crystal	symmetry	theory	result
ordered Zr$_{0.5}$Ti$_{2.5}$Nb	Fmm2	r2SCAN	mean Bader effective charge Q$_B$ of Zr 0.25 e; mean Bader effective charge Q$_B$ of Ti 0.44 e; mean Bader effective charge Q$_B$ of Nb -1.22 e
Au$_3$RhSc$_4$	Pmmm	r2SCAN	mean Bader effective charge Q$_B$ of Sc 1.64 e; mean Bader effective charge Q$_B$ of Rh -1.67 e; mean Bader effective charge Q$_B$ of Au -1.63 e
PbC$_4$NH$_5$S$_2$	P$\bar{1}$	r2SCAN	mean Bader effective charge Q$_B$ of N -1.14 e; mean Bader effective charge Q$_B$ of H 0.18 e; mean Bader effective charge Q$_B$ of Pb 1.06 e; mean Bader effective charge Q$_B$ of C 0.00 e; mean Bader effective charge Q$_B$ of S -0.41 e
TiV2Ga2	P4/mbm	r2SCAN	mean Bader effective charge Q$_B$ of Ti 1.06 e; mean Bader effective charge Q$_B$ of V 0.62 e; mean Bader effective charge Q$_B$ of Ga -1.15 e
HfZr2Ni4P4	Pm	r2SCAN	mean Bader effective charge Q$_B$ of Hf 1.75 e; mean Bader effective charge Q$_B$ of Zr 1.64 e; mean Bader effective charge Q$_B$ of Ni -0.12 e; mean Bader effective charge Q$_B$ of P -1.13 e
Ga$_2$Cu$_5$Ba	Immm	r2SCAN	mean Bader effective charge Q$_B$ of Ba 1.20 e; mean Bader effective charge Q$_B$ of Cu -0.21 e; mean Bader effective charge Q$_B$ of Ga -0.07 e
full-Heusler SnZrNi$_2$	-	r2SCAN	mean Bader effective charge Q$_B$ of Ni -0.68 e; mean Bader effective charge Q$_B$ of Zr 1.50 e; mean Bader effective charge Q$_B$ of Sn -0.14 e
TlLiCsSb	R3m	r2SCAN+rVV10	mean Bader effective charge Q$_B$ of Cs 0.69 e; mean Bader effective charge Q$_B$ of Li 0.86 e; mean Bader effective charge Q$_B$ of Tl -0.12 e; mean Bader effective charge Q$_B$ of Sb -1.43 e